SCAN+rVV10 run on HfZrPt12Ag2 (#139) (remark: doubtful: it includes the strain energy of another functional's geometry) finished: formation energy = -0.65 eV atom⁻¹
LDA run on AuCuSn2 (#164) (remark: doubtful: it includes the strain energy of another functional's geometry) finished: formation energy = -0.06 eV atom⁻¹